{"formula": "Au2MgSc", "case": "slab cut parallel to the (110) plane, with a thickness of about 9 Å", "xc": "r²SCAN", "work function [eV]": 3.77}